- Sr7Pd5Pt12 (P-43m), neutral V_Pd, Pd-rich conditions: r2SCAN E_f -0.1 eV
- RbHf2N3 (P-3m1), neutral V_N, N-rich conditions: r2SCAN E_f 4.1 eV
- Ge2NbMo2Te5 (I-42m), neutral V_Mo, Mo-rich conditions: r2SCAN+rVV10 E_f 2.2 eV
- CaBe2N2 (I4/mcm), neutral V_N, N-rich conditions: r2SCAN E_f 4.3 eV
- Mg4GeS2 (Fd-3m), neutral V_S, S-rich conditions: r2SCAN E_f 4.4 eV
- Mg2SnO4 (P4122), neutral O vacancy, O-rich: r2SCAN E_f 5.2 eV
- Mo3GaB3 (Cmcm), neutral V_Ga, Ga-rich conditions: r2SCAN E_f 0.2 eV
- Ba2AgP (R-3m), neutral V_Ag, Ag-rich conditions: r2SCAN E_f -0.1 eV
- KNa11BiNb3O16 (P1), neutral V_O, O-rich conditions: r2SCAN E_f 2.1 eV
- Mn2NiPd5 (Cmmm), neutral Mn vacancy, Mn-rich: r2SCAN E_f 2.5 eV
- HfMo2O8 (P-31c), neutral V_O, O-rich conditions: r2SCAN+U E_f 3.9 eV
- Li3TaTe4 (P-43m), neutral V_Te, Te-rich conditions: r2SCAN+rVV10 E_f 3.3 eV
- Zn3Mn2Ta6O20 (P1), neutral V_O, O-rich conditions: r2SCAN+U E_f 5.2 eV
- Ca2Rh2Hg (Immm), neutral Ca vacancy, Ca-rich: r2SCAN E_f 3.3 eV
- La2Pd2Se (P-3m1), neutral V_Se, Se-rich conditions: r2SCAN E_f 4.6 eV
- CrZr31O15N33 (P1), neutral V_N, N-rich conditions: r2SCAN E_f 0.8 eV
- Li2MgHf2N4 (P3m1), neutral V_N, N-rich conditions: r2SCAN E_f 2.7 eV
- VSbO5 (C2/c), neutral Vac_O, O-rich conditions: r2SCAN E_f 2.7 eV
- CrRe3N2 (Amm2), neutral V_N, N-rich conditions: r2SCAN E_f 1.8 eV
- Ba2MgZnAs2F2 (P-4m2), neutral Zn vacancy, Zn-rich: r2SCAN E_f 2.5 eV
- Hf4Ge2N3 (P63/mmc), neutral V_Ge, Ge-rich conditions: r2SCAN E_f 0.5 eV
- Cs2SrP2O6 (R-3m), neutral V_O, O-rich conditions: r2SCAN E_f 5.1 eV
- MgNiIr (Imma), neutral V_Mg, Mg-rich conditions: r2SCAN E_f 2.6 eV
- RhCu9Al8 (R-3m), neutral V_Cu, Cu-rich conditions: r2SCAN E_f 0.4 eV